Simulation summary

Crystal  Case  Theory  Remark  Second-order elastic constant C11 [GPa]  Second-order elastic constant C22 [GPa]  Second-order elastic constant C33 [GPa]  Second-order elastic constant C23 [GPa]  Second-order elastic constant C13 [GPa]  Second-order elastic constant C12 [GPa]
Pca2₁ HfO2 with 3.12% La on cation sites and 1.56% H on anion sites  stress-free, one Hf31LaO63H SQS, monodomain, 1 = long axis, 3 = polarization direction with fluorite as the nonpolar reference  LDA  not checked against measurements  413  406  390  139  131  168
Pca2₁ ZrO2 with 6.25% Sc on cation sites and 3.12% H on anion sites  stress-free, one Zr30Sc2O62H2 SQS, monodomain, 1 = long axis, 3 = polarization direction with fluorite as the nonpolar reference  r²SCAN+rVV10  not checked against measurements  369  377  373  125  109  143